Ni3Zn2In (P4/mmm); r2SCAN meta-GGA; mean Bader charge (Ni) -0.27 e; mean Bader charge (Zn) 0.23 e; mean Bader charge (In) 0.35 e
Mn (I4/mmm); r2SCAN meta-GGA; mean Bader charge (Mn) 0.00 e
CeMn2Ge2 (I4/mmm); r2SCAN meta-GGA; mean Bader charge (Ce) 1.47 e; mean Bader charge (Mn) 0.44 e; mean Bader charge (Ge) -1.17 e
SrCa2PbS4 (Imma); r2SCAN+rVV10; mean Bader charge (Sr) 1.52 e; mean Bader charge (Ca) 1.52 e; mean Bader charge (Pb) 1.05 e; mean Bader charge (S) -1.40 e